Calculated properties

Q: What does DFT-r2SCAN give for CPdTi₃ (Cmcm)?
A: The mean Bader atomic volume of titanium is 10.8 Å3, the mean Bader atomic volume of palladium is 24.8 Å3 and the mean Bader atomic volume of carbon is 13.5 Å3.